DFT results

r²SCAN ΔSCF on r²SCAN+rVV10 geometries predicts that a surface Ta atom (bonded to 5 N, and to S of the adsorbate; 0.7 Å below the adsorbate-free surface's top heavy atom) beside intact adsorbed thiophene on clean cubic TaN(100) in a distorted geometry (surface coverage 0.65 nm⁻²) (remark: its lab check passed, but had no case like this; the thin slab distorts; the surface is metastable, as it has a lower form; the slab is probably too thin, so it may be 0.4 eV off) has a core-level Ta 4f7/2 binding-energy shift (relative to the substrate's own line) of -0.12 eV, an initial-state part of the Ta 4f7/2 shift (relative to the substrate's own line) of -0.20 eV and a final-state (screening) part of the Ta 4f7/2 shift (relative to the substrate's own line) of 0.08 eV.